* am-InGaZnO$_4$, O atom (bonded to 2 Ga and 1 Zn at 1.83 to 2.15 Å), quenched sample no. 2, free of defects: r2SCAN with semicore states (remark: such values missed their lab check; a learned potential made the glass; the sign means little, as η is near 1) C_Q (e²qQ/h) of ¹⁷O 4.18 MHz